At the DFT-r2SCAN level, a (100) slab of Sc3Pd2 [P4/mbm] (7.3 Å thick) shows an E_surf of 1.52 J m-2.
According to DFT-PBEsol, a (11-20) slab of lutetium scandate (LuScO3) [P63/mmc] (7.0 Å thick) has an E_surf of 1.34 J m-2.
According to MACE-MPA-0 (machine-learned potential), a (010) slab of Bi3SbTe6 [P21/m] (8.6 Å thick) has an E_surf of 0.23 J m-2.
According to LAK, a (100) slab of K2HOBr [P21/m] (19.0 Å thick) (remark: doubtful: it includes the strain energy of another functional's geometry) has an E_surf of 0.26 J m-2.
According to DFT-HSE06, a (100) slab of CaAg2Ga2 [P4/nmm] (6.4 Å thick) (remark: doubtful: it includes the strain energy of another functional's geometry) has an E_surf of 0.85 J m-2.
According to DFT-HSE06, a (010) slab of CsRbPb2Bi2 [Imm2] (10.5 Å thick) has an E_surf of 0.14 J m-2.
At the r2SCAN+SOC level, the (100) surface of Au3GaSn [P21/m] (10.9 Å film) (remark: doubtful: it includes the strain energy of another functional's geometry) shows an E_surf of 0.56 J m-2.
At the vdW-DF3-opt2 level, a (100) slab of RbLiBr2 [Immm] (8.5 Å thick) (remark: doubtful: it includes the strain energy of another functional's geometry) shows an E_surf of 0.30 J m-2.
According to DFT-HSE06, a (11-20) slab of copper disulfide (CuS2) [R-3m] (12.7 Å thick) (remark: doubtful: it includes the strain energy of another functional's geometry) has an E_surf of 0.40 J m-2.
At the PET-OMat-S (machine-learned potential) level, the (001) surface of Rh8Ni [I4/mmm] (5.6 Å film) shows an E_surf of 2.35 J m-2.
At the r2SCAN+D3(BJ)-ATM level, a (010) slab of Li2BrI [Cm] (6.5 Å thick) (remark: doubtful: it includes the strain energy of another functional's geometry) shows an E_surf of 0.24 J m-2.
According to DFT-PBEsol, a (100) slab of HfMn2P2 [I4/mmm] (5.7 Å thick) has an E_surf of 2.70 J m-2.